Simulation summary

Task: estimate the r²SCAN result for a recoiling Mo atom in MoS2 (2H polytype, bonded to 6 S, 150-atom cell at 0 K, at r2SCAN+rVV10's lattice, kicked about 3° off [-1010], 38° from pointing at a bonded neighbour, on a line that passes 1.5 Å from the S atom 1.9 Å ahead, one trajectory after a recoil of 42.8 eV) (remark: not checked against measurements; run without spin, though a magnetic state lies lower).
Answer: energy stored in the relaxed damage 9.20 eV

Task: estimate the PBEsol on r²SCAN geometries result for the O PKA in HfO2 (baddeleyite structure, monoclinic angle β = 99°, a < b < c, 0 K, cell size 192 atoms, knock-on atom 3-coordinated by hafnium, initial kinetic energy 22.6 eV, directed about 3° from [010] and 40° from one of its outward bond vectors, recoil axis offset 1.2 Å from the oxygen atom 2.5 Å ahead, single simulation) (remark: not checked against measurements).
Answer: energy stored in the relaxed damage 4.77 eV